h-BN (space group P63/mmc), Si on B's site next to a vacancy of N, at the measured lattice, charge -1, spin 1/2, about C2 symmetry by PBEsol on HSE06 geometries → net spin on all the B atoms 0.49 electrons, net spin on all the N atoms 0.19 electrons, net spin on all the Si atoms 0.32 electrons